Q: What does DFT (PBE) give for cesium sodium chloride (CsNaCl2) (space group R-3m, rhombohedral)?
A: The lowest zone-centre optic mode frequency (negative when imaginary) is 65.34 cm^-1 and the mean clamped-ion dielectric constant is 2.511.

Task: estimate the DFT (PBEsol) result for tantalum boride (TaB2) (space group P6/mmm, hexagonal) (in the unit cell of VB2).
Answer: lowest zone-centre optic mode frequency (negative when imaginary) 556.8 cm^-1

Q: What does SevenNet-l3i5 (machine-learned potential) give for the Mn-Co compound Mn3Co (space group Cmmm, orthorhombic)?
A: The lowest zone-centre optic mode frequency (negative when imaginary) is -94.79 cm^-1.

Task: estimate the PBEsol+D4 result for trigonal Te (space group P3_121, trigonal) ([1-100] axis strained uniaxially by -3%).
Answer: lowest zone-centre optic mode frequency (negative when imaginary) 76.35 cm^-1